First-principles data

Q: What does hybrid DFT (HSE06) give for SrBiNiTaO6 (R3)?
A: The ΔEf is -2.26 eV/atom.

Task: estimate the hybrid DFT (HSE06) result for Ca7Cu8NiO16 (calcium copper nickel oxide) (Fmm2).
Answer: ΔEf -1.70 eV/atom

Q: What does hybrid DFT (HSE06) give for Ag15Ge2P15N32 (I-4)?
A: The ΔEf is -0.06 eV/atom.

Q: What does DFT (r2SCAN) give for Ru9Zn7Sb8 (ruthenium zinc antimonide) (Fm-3m)?
A: The ΔEf is -0.22 eV/atom.